Simulation summary

[r²SCAN+rVV10] orthorhombic Rb2MgHF3 (Immm): electron band mass = 0.75 m_e
[r2SCAN meta-GGA] (11-20) trigonal MgCd3S3Se surface (P3m1), thickness t = 4.1 Å: CBM depth below vacuum = 3.50 eV
[DFT (PBEsol)] monoclinic BaLa5Sb6 (C2/m), point defect K_{La} (site 3 of 3), substitution level 1/15: electronic density of states near the Fermi level (within about 0.4 eV) = 0.605 states/eV per atom
[vdW-DF2] (100) monoclinic Tc2P3 surface (C2/m), thickness t = 10.2 Å: workfunction = 5.38 eV
[HSEsol] rocksalt InP (Fm-3m), point defect Sb_{P}, substitution level 1/16: electronic density of states near the Fermi level (within about 0.4 eV) = 0.392 states/eV per atom
[HSE06 hybrid DFT] (10-11) hexagonal Y3Pd3Ag2 surface (P63/mcm), thickness t = 6.6 Å (remark: doubtful: it includes the strain energy of another functional's geometry): specific surface energy = 1.20 J m-2
[rev-vdW-DF2] cubic TiNbCo6 (Fm-3m), point defect Hf_{Ti}, substitution level 1/4: electronic density of states near the Fermi level (within about 0.4 eV) = 1.218 states/eV per atom
[vdW-DF3-opt1] (10-10) hexagonal Au2Cu surface (P-62m), thickness t = 13.0 Å (remark: doubtful: it includes the strain energy of another functional's geometry): specific surface energy = 1.31 J m-2